Simulation summary

| Compound | Space group | System | Method | Theoretical band gap [eV] |
|---|---|---|---|---|
| Ge1 N4 Si2 | No. 74 | [010]–[001] shear strain: +3.38% | WC | 1.72 |
| Sr2AlTaO6 | P4/mmm | +2.4% shear strain between [001] and [100] | DFT (PBE) | 1.10 |